Calculated properties

r2SCAN + T-matrix and Boltzmann transport predicts that Be on B's site in cubic BAs (F-43m) (charge -1, no free-carrier scattering, 1e20 defects/cm³, 300 K, relaxation-time approximation) (remark: this method missed its lab check on dopants that give free carriers) has a frequency below which phonons carry 50% of the heat of 4.4 THz and a phonon mean free path (MFP) at which cumulative κ reaches 50% of the total of 310 nm.